## bare Cu(111) versus AlN(0001), with NH2 on three in four of the top Al atoms and NH3 on the rest, initial uptake of tetraisopropoxohafnium with no inhibitor, precursor at 10 Pa
transition-state theory on rev-vdW-DF2//r2SCAN+rVV10 (no better than guessing on published processes) results
remark: this method missed its lab check on sticking probabilities; first steps on ideal surfaces, not a film's selectivity; the limits are for a further step that takes 1 s or no time; this approach missed its lab check on selectivity; uptake on AlN may be too low; uptake on Cu(111) may be too high
lower limit of the common logarithm of the Cu(111)-to-AlN uptake-rate ratio at 150 °C: 7.5
lower limit of the common logarithm of the Cu(111)-to-AlN uptake-rate ratio at 250 °C: 6.5
lower limit of the common logarithm of the Cu(111)-to-AlN uptake-rate ratio at 350 °C: 5.8